DFT results

crystal, symmetry, case, functional, remark, average DOS within approximately ±0.4 eV of the Fermi level [states/eV per atom]
terbium arsenide, #139, lattice fixed to that of TbP, r²SCAN, doubtful, 0.304